Computed values

Calculations on orthorhombic ordered Cs0.75Na0.25Te (010) (#71) (t_film = 6.5 Å) with r2SCAN+D3(BJ) (remark: doubtful: it includes the strain energy of another functional's geometry) yield a γ_surf of 0.26 J m-2.

With PET-MAD-S 1.6 (machine-learned potential), we obtain for orthorhombic YPd6Zn5 (010) (#65) (t_film = 18.5 Å) a γ_surf of 1.36 J m-2.

With EAM (force field), we obtain for rhombohedral CoNiCu2 (11-20) (#160) (t_film = 6.2 Å) a γ_surf of 1.92 J m-2.

Calculations on orthorhombic MoPt (110) (#51) (t_film = 5.8 Å) with r2SCAN yield a γ_surf of 2.89 J m-2.

With PET-OMat-S (machine-learned potential), we obtain for rhombohedral BaPdAg2 (10-10) (#166) (t_film = 8.0 Å) (remark: doubtful: the cells may differ in a second way, such as a distortion that only some of them made, so their differences needn't come from the stated change) a γ_surf of 0.62 J m-2.

With MACE-MPA-0 (machine-learned potential), we obtain for the (001) surface of Np2Se5 (P42/nmc) (5.2 Å film) a γ_surf of 0.38 J m-2.

Calculations on hexagonal HfNiAl (10-10) (#189) (t_film = 5.9 Å) with r2SCAN yield a γ_surf of 2.45 J m-2.

Calculations on the (11-20) surface of CuZnOS (P3m1) (5.0 Å film) with PBEsol yield a γ_surf of 0.70 J m-2.

Calculations on tetragonal IrCu3 (100) (#129) (t_film = 6.7 Å) with r2SCAN yield a γ_surf of 2.19 J m-2.

With MEAM (force field), we obtain for monoclinic CoPd2 (100) (#12) (t_film = 19.4 Å) a γ_surf of 1.95 J m-2.

With MACE-MPA-0 (machine-learned potential), we obtain for rhombohedral Ta6Ni7 (10-11) (#166) (t_film = 12.3 Å) a γ_surf of 2.74 J m-2.

Calculations on the (100) surface of CaRuCoSi2 (I-4m2) (8.0 Å film) with PBEsol yield a γ_surf of 2.08 J m-2.